DFT results

- low-density a-InGaZnO<sub>4</sub> (ρ = 4.75 g/cm³), O atom (bonded to 2 In and 1 Ga; 2.96 Å from the defect) at an O vacancy (charge +2; the missing O was bonded to 2 In and 1 Zn; nearest metals In at 2.5 Å, Zn at 2.6 Å, In at 2.7 Å, Ga at 3.3 Å and Ga at 3.6 Å): r2SCAN (remark: such values missed their lab check; a learned potential made the glass; the structure isn't a minimum in HSE06; includes a lasting rearrangement of the glass) ¹⁷O quadrupolar coupling constant C_Q 5.07 MHz, EFG tensor asymmetry 0.36